Calculated properties

Li2Mn3O2Se2 in P2_1/m, monoclinic was studied in DFT-r2SCAN, where its formation energy equals -1.47 eV atom⁻¹.
CeNi4Cd in F-43m was studied in DFT-r2SCAN, where its formation energy equals -0.31 eV atom⁻¹.
Within r2SCAN+rVV10, TlAuS in Pnma, orthorhombic is found to have a formation energy of -0.19 eV atom⁻¹.
Ba2TaSbO6 in R3, rhombohedral was studied in r2SCANh, where its formation energy equals -2.74 eV atom⁻¹.